Calculated properties

the formation of N(CH3)2* and NH2* from (CH3)2NNH2* on ruthenium (0001) precovered with NH at an areal density of 9.8 × 10¹⁴ cm⁻² (slab area 1.02 × 10⁻¹⁴ cm² per cell) was studied in harmonic transition-state theory on optB88-vdW//rev-vdW-DF2 (remark: the same calculation in rev-vdW-DF2 missed its lab check on clean surfaces' barriers; the layer rearranges into a higher form than its reference, and a lower one may exist; may be too fast, as any rise to the separated fragments isn't counted), where its log10 of the forward rate constant in s⁻¹ (200 °C) equals 4.1, its log10 of the forward rate constant in s⁻¹ (300 °C) equals 5.2 and its log10 of the forward rate constant in s⁻¹ (400 °C) equals 6.1.
A Zn atom (bonded to 4 O; 3.71 Å from the defect) at an O vacancy (charge +2; the missing O was bonded to 4 Zn; nearest metals Zn at 1.7 Å, Zn at 2.4 Å, Zn at 2.7 Å, Zn at 2.9 Å and In at 3.1 Å) in amorphous InZnO_x (In/Zn = 1/5) was studied in DFT (r2SCAN) (remark: not checked against measurements; a learned potential made the glass; includes a lasting rearrangement of the glass; without the cell's charged background, about 0.2 eV higher per unit of positive charge; with the core hole its sign may differ), where its initial-state Zn 1s binding-energy shift (relative to its element's mean in the defect-free film) equals 0.09 eV and its initial-state Zn 1s binding-energy shift (relative to the same atom without the defect) equals 0.25 eV.
Within HSE06 on r²SCAN geometries, CdS:Al (wurtzite, P63mc) with Al_Cd on 6.25% of the Cd sublattice, 1.2×10²¹ cm⁻³ (periodic dopant array, charge state q = 0, cell fixed to the undoped r2SCAN+rVV10 lattice, no SOC) (remark: this method missed its lab check) is found to have a rise of the absorption edge (undoped host with as many electrons in rigid bands) of 1.634 eV, an optical effective mass (undoped host with as many electrons in rigid bands) of 0.481 m_e and a unscreened plasma energy (undoped host with as many electrons in rigid bands) of 1.89 eV.
Within RPBE//r²SCAN+rVV10, the etch step (*Si)2(*SiI)SiI + I(g) → Si-I-Si, with the radical bridging the two atoms whose bond has parted (I• breaking the Si-Si back bond) on Si(100)-(2×1):I with one I on each dimer atom (periodic surface cell, 1.18 nm² in area) (remark: not checked against measurements; includes the strain of a crowded layer; other bonds change too; without the halogen atom's spin-orbit coupling) is found to have a reaction energy (from the separated reactants to the product) of 1.50 eV.
A Zn atom (bonded to 4 O; 2.64 Å from the defect) at two interstitial H from a split H2 (charge 0; as one H on metal and a hydroxyl; the metals nearest to either H are Zn at 1.6 Å, Zn at 2.4 Å, In at 2.5 Å, Zn at 2.6 Å and In at 2.7 Å) in amorphous InZnO_x (In/Zn = 2/1) was studied in LAK on r²SCAN geometries (remark: such values missed their lab check; a learned potential made the glass), where its quadrupole coupling C_Q of ⁶⁷Zn equals 42.4 MHz.
Within DFT (r2SCAN), the (101) twin boundary in MnP-type NiSi with interstitial nitrogen (solute coverage of 0.99 nm⁻²) (remark: a lower structure may exist) is found to have an expansion normal to the boundary, relative to the clean one of 0.05 Å.
Within r²SCAN on r²SCAN+rVV10 geometries, the adsorbed product of the step O-H* + Sb(NMe2)3 → O-Sb(NMe2)2* + HNMe2 on hydroxylated α-Al2O3(0001) slab carrying 15.3 bridging OH groups per square nanometer of surface (coverage 0.73 × 10¹⁴ cm⁻²) (remark: the product may have lower forms) is found to have a shift of the vacuum level by the adsorbate (relative to the adsorbate-free surface) of -0.08 eV.
Within PBEsol on rescaled r²SCAN geometries, the F–vacancy complex in Pd [Fm-3m, cubic] (F coordination: 12 Pd, incl. E_f(vacancy), F source: HF, H2 released) (remark: not checked against measurements; run without spin, though r2SCAN would give the crystal moments) is found to have a solution energy (without zero-point energy) of 3.19 eV and a solution energy (with zero-point energy from r2SCAN) of 3.09 eV.
An Ir_Si center in zinc-blende Ge0.5Si0.5 [F-43m, cubic] (modeled as ordered, charge state q = +1, no phonon scattering by electrons or holes) was studied in HSE06 (partly with r²SCAN force constants) + T-matrix and Boltzmann transport (remark: the same calculation in r2SCAN missed its lab check on dopants that give free carriers; from a small supercell, whose images affect the defect strongly; the real, disordered material conducts heat much less well), where its threshold defect concentration (lowering the lattice thermal conductivity at 300 K by 10%) equals 8.6e+17 cm⁻³ and its threshold defect concentration (lowering the lattice thermal conductivity at 300 K by 50%) equals 2.7e+19 cm⁻³.
A C atom (bonded to 2 H and 2 C; one of 5 alike) of intact adsorbed (1,5-cyclooctadiene)(ethylcyclopentadienyl)iridium on Ir(111), with a quarter layer of O in fcc hollows (2×2) (coverage 0.98 per nm²) was studied in r²SCAN+rVV10, where its bond length C-H equals 1.09 Å, its shortest bond length C-C equals 1.52 Å, its longest bond length C-C equals 1.53 Å and its height above the adsorbate-free surface's top heavy atom equals 5.5 Å.
RhCl(PF3)2 adsorbed on B-precovered Rh(111) with 23.5 B atoms per nm² (slab area 1.57 × 10⁻¹⁴ cm² per cell) was studied in rev-vdW-DF2 (remark: the surface itself rearranges; a bond is so stretched that an adsorbate may be little more than its pieces; the layer rearranges into a higher form than its reference, and a lower one may exist; it may split as it lands; the layer has a lower arrangement that the search missed; the search may have missed a lower arrangement of the layer), where its net Bader charge on the adsorbate equals -0.47 e, its work function change on adsorption equals -0.16 eV and its highest harmonic wavenumber of the adsorbate equals 859 cm-1.
the reaction CH4* → CH3* + H* on Ru/Si-terminated CsCl-type RuSi(110) precovered with 8.2 CH3 per nm² (slab area 0.97 × 10⁻¹⁴ cm² per cell) was studied in harmonic transition-state theory on RPBE//rev-vdW-DF2 (remark: the surface itself rearranges; the layer rearranges into a higher form than its reference, and a lower one may exist; the barrier may be too high, as the path starts above the reactants' lowest state), where its log10 of the backward rate constant in s⁻¹ (300 °C, per site at unit coverages) equals 9.3.
Within HSE06 ΔSCF, an O atom (bonded to 2 Si at 1.59 to 1.60 Å with an angle of 139°; 4.8 Å from the defect's centre; 3.5 Å into the amorphous SiO2 from the interface at the C face (000-1) of 4H-SiC) at an O vacancy (charge 0; 4.3 Å into the amorphous SiO2 from the interface at the C face (000-1) of 4H-SiC) in a stack of nitrided SiO2 on the polar faces of 4H-SiC (remark: atoms' shifts narrowly missed their lab check; one small model of the interface) is found to have a core-level O 1s binding-energy shift (relative to the mean line inside the amorphous SiO2 without the defect) of -0.14 eV.
The etch step (*N)2SiF2 + HF(g) → (*N)SiF3 + *NH (HF breaking the Si-N back bond; once the site has reacted with 1 HF; the site also has a dative bond to *NH2) on β-Si3N4(0001) slab capped with 6.0 OH/nm² and 6.0 NH/nm² (simulation box with 1.50 nm² in-plane area) was studied in r²SCAN+rVV10 (remark: the saddle covers only part of the step; the surface is metastable, as it has a lower form), where its zero-point correction to the activation barrier (from the adsorbed state) equals -0.07 eV and its zero-point correction to the transition-state energy (relative to the separated reactants) equals 0.01 eV.
Within r²SCAN molecular dynamics, the carbon recoil atom in SiC [P6_3mc, hexagonal] (4H phase, one MD run in a 192-atom cell at 0 K, primary knock-on atom at one of the nonequivalent lattice sites with 4 silicon neighbours, launched with 97.2 eV roughly 3° from [0001] and 68° from head-on with a bonded atom, its line of flight missing the silicon atom 3.1 Å ahead by 0.2 Å) is found to have a kinetic energy of the struck atom (at 269.82 fs) of 0.59 eV and a kinetic energy of the struck atom (at 405.03 fs) of 0.66 eV.
an additional antimony atom in the amorphous TiN matrix (initially placed in the largest voids and relaxed, averaged over sites) was studied in DFT (r2SCAN) (remark: this method missed its lab check; a learned potential made the glass; other atoms move most in some hops; some hops don't start from their lowest state; the glass settled further at some sites; an estimate, as the glass settled further at some sites; single hops understate the barrier to diffusion), where its solution energy at the easiest hop's saddle (against bulk Sb) equals 4.39 eV.